{"formula": "single gas-phase pair of neutral P and Tl atoms", "case": "lowest-energy state found, separate α and β spatial orbitals", "xc": "scalar-relativistic r²SCAN", "net number of unpaired spins at a separation of 1.4 Å": 0.00, "net number of unpaired spins at a separation of 1.5 Å": 0.00, "net number of unpaired spins at a separation of 1.6 Å": 0.00, "net number of unpaired spins at a separation of 1.8 Å": 0.00, "net number of unpaired spins at a separation of 2 Å": 2, "net number of unpaired spins at a separation of 2.2 Å": 2}